Calculated properties

| Formula | Space group | System | Functional | Result |
|---|---|---|---|---|
| Mn-Fe compound Mn₃Fe | - | thin film exposing the (0001) face, about 12 Å thick ({0001} on the underlying hexagonal axes) | HISS | near-Fermi-level density of states (DOS, window half-width ≈ 0.2 eV) 0.461 states/eV per atom |
| OsSi2 | Cmce | - | r2SCAN meta-GGA | mean atomic volume 14.1 Å³/atom |